DD-PBE0 on HSE06 geometries gives a hydrogen interstitial (Hᵢ) in GaN (charge 0, spin 1/2, about C3v symmetry, nucleus: Ga with 4 N at 1.94 to 1.95 Å, 4.06 Å from the atom with the most spin, mean of 3 alike) (remark: this charge is never the stable one; the isotropic part lacks core polarization) an isotropic ⁶⁹Ga hyperfine coupling a of 82.6 MHz and an axial ⁶⁹Ga hyperfine coupling b (A∥ = a + 2b) of 6.91 MHz.

HSE predicts that a gallium vacancy (V_Ga) in beta-Ga₂O₃ (space group C2/m) (charge -2, spin 1/2, on the Ga site with 4 O at a mean 1.84 Å, about Cs symmetry, nucleus: Ga with 4 O at 1.83 to 1.87 Å, 4.29 Å from the atom with the most spin) (remark: the state is in doubt; the isotropic part lacks core polarization) has an isotropic ⁶⁹Ga hyperfine coupling a of -4.13 MHz and an axial ⁶⁹Ga hyperfine coupling b (A∥ = a + 2b) of 0.37 MHz.

r²SCAN on HSE06 geometries gives a zinc vacancy next to a gallium-on-zinc antisite defect (V_Zn–Ga_Zn) in InGaZnO₄ (space group P2/m) (Ga and Zn ordered in rows, charge 0, spin 1/2, about Cs symmetry, nucleus: Ga with 5 O at 1.88 to 2.05 Å, part of the defect, 4.85 Å from the atom with the most spin) (remark: this charge is never the stable one; the isotropic part lacks core polarization; in a test radical the isotropic part was over 25% off the all-electron value) an isotropic ⁶⁹Ga hyperfine coupling a of -4.06 MHz and an axial ⁶⁹Ga hyperfine coupling b (A∥ = a + 2b) of 0.20 MHz.

DD-PBE0 on HSE06 geometries gives a vacancy of Ga next to interstitial H in zinc-blende GaAs (space group F-43m) (charge -1, spin 1/2, about Cs symmetry, nucleus: Ga with 4 As at 2.46 to 2.49 Å, 2.47 Å from the atom with the most spin, mean of 2 alike) (remark: probably depends on the cell's size; the isotropic part lacks core polarization) an isotropic ⁶⁹Ga hyperfine coupling a of 15.3 MHz and an axial ⁶⁹Ga hyperfine coupling b (A∥ = a + 2b) of 8.73 MHz.

DD-PBE0 on HSE06 geometries predicts that interstitial Ga in zinc-blende GaP (space group F-43m) (charge 0, spin 1/2, about Cs symmetry, nucleus: Ga with 4 P at 2.33 to 2.38 Å, 2.93 Å from the atom with the most spin) (remark: this charge is never the stable one; the state is in doubt; the isotropic part lacks core polarization) has an isotropic ⁶⁹Ga hyperfine coupling a of 76.1 MHz and an axial ⁶⁹Ga hyperfine coupling b (A∥ = a + 2b) of 0.75 MHz.